formula	space group	case	method	result
ordered Mg₀.₅Cd₀.₅Te₀.₂₅Se₀.₇₅	C2	-	r²SCAN	formation energy from the elements -1.03 eV/atom
silver zinc indium sulfide (Ag₂ZnIn₂S₅)	Cm	interstitial O	r²SCAN, against HSE06's band edges	acceptor ionisation energy (EA − EV) 0.72 eV; ionization energy of the deepest defect level, measured from the nearer band edge 0.52 eV
Zn₂GaPN₄	I4̄	-	r²SCAN+rVV10	mass density 5.67 g/cm³; energy above the lowest-energy combination of other phases 11 meV/atom; cohesive energy of the solid 4.29 eV/atom
Zr-Ir-In compound Zr₂Ir₃In₂	R3̄m	-	r²SCAN	bulk modulus B0 162 GPa
cobalt hafnium nitride (CoHf₆N₄)	Cmcm	-	r²SCAN	net magnetic moment μ 0.00 μ_B/atom
Tm-Mg-Pd compound Tm₃Mg₂Pd₃	P6₃/mcm	-	r²SCAN	average volume per atom 20.7 Å3/atom
manganese aluminum boride (Mn₃Al₂B₂)	Cmmm	(1 0 1)-oriented surface	r²SCAN	surface energy σ 1.85 J m-2
magnesium platinum oxide (MgPt₃O₆)	Cmmm	-	r²SCAN	mass density 10.46 g/cm³; energy above the lowest-energy combination of other phases -42 meV/atom; cohesive energy of the solid 4.71 eV/atom
BaSeO₃	P2₁/m	-	r²SCAN	mass density 5.02 g/cm³; energy above the lowest-energy combination of other phases -139 meV/atom; cohesive energy of the solid 4.68 eV/atom
Zr-Mn-Ga compound Zr₃Mn₂Ga₆	Pmmn	(1 0 0)-oriented surface	r²SCAN	surface energy σ 1.65 J m-2
Na₂Co(CO₃)₂	R3̄	-	r²SCAN+rVV10	bulk modulus B0 86 GPa
radium antimonide (Ra₁₁Sb₁₀)	Immm	-	r²SCAN+rVV10	calculated direct band gap 0.49 eV
rubidium osmium oxide (Rb₄OsO₄)	C2/m	(0 0 1)-oriented surface, slab: large	r²SCAN	OH adsorption energy (r2SCAN) -1.42 eV; OOH adsorption energy (r2SCAN) 1.74 eV; adsorption energy of OH relative to that of OOH at the r²SCAN level -3.158 eV
Sc2MoO6	P321	-	r²SCAN	shear modulus μ 71 GPa; Young's modulus 186 GPa
BaAg2MnV2O8	P-3	-	r²SCAN+rVV10	shear modulus μ 32 GPa; Young's modulus 86 GPa
Zn4TeSe2S	I-42m	(110) surface	r²SCAN	surface energy σ 0.40 J m-2